DFT results

| Formula | Method | Remark | ΔE$_f$ (vs. CH$_4$(g), H$_2$O(g), H$_2$(g)) [eV] |
|---|---|---|---|
| CHCHCHCHCO/Rh(111) adsorption system | RPBE//rev-vdW-DF2 | the same calculation in rev-vdW-DF2 missed its lab check | 6.72 |